DFT results

TiRuO3 (110) [#11] (10.8 Å film) was studied in hybrid DFT (HSE06), where its theoretical band-gap energy equals 1.89 eV. Within DFT (r2SCAN), AuNiBi2 [#164] is found to have a theoretical band-gap energy of 0.00 eV. V4MoWNi2 [#65] was studied in DFT (r2SCAN), where its theoretical band-gap energy equals 0.00 eV. Within hybrid DFT (HSE06), the (100) surface of Mg2Cd2HgTe5 [Imm2] (9.2 Å film) is found to have a theoretical band-gap energy of 2.40 eV.